DFT results

Compound & Space group & Method & Ionization potential [eV] \\
\hline
BaK₂Te₂(1 1 0) surface & #62 & r2SCAN+rVV10 & 2.64 \\
rhombohedral yttrium oxide fluoride(0001) surface & #166 & r2SCAN+rVV10 & 6.74 \\